Q: What does r2SCAN's bands fitted to HSE06's (with spin-orbit coupling) give for SbSe2 (C2/m)?
A: The band gap of the bands used, in HSE06 with spin-orbit coupling is 1.14 eV.

Q: What does r2SCAN's bands fitted to HSE06's (with spin-orbit coupling) give for Zn2SnGeAs4 (I-4)?
A: The band gap of the bands used, in HSE06 with spin-orbit coupling is 0.82 eV.